Computed values

grain boundary diffusion of B along the Σ3(112)[1-10] symmetric tilt boundary of fcc Rh
functional: DFT (PBEsol)
remark: the same calculation in r2SCAN missed its lab check
relative energy of substitutional B, referenced to the most stable B state there: 1.40 eV
relative energy of interstitial B, referenced to the most stable B state there: 0.00 eV

grain boundary diffusion of B in bcc Mo along the Σ5(310)[001] symmetric tilt boundary
functional: DFT (PBEsol)
remark: the same calculation in r2SCAN missed its lab check
relative energy of substitutional B, referenced to the most stable B state there: 2.14 eV
relative energy of interstitial B, referenced to the most stable B state there: 0.00 eV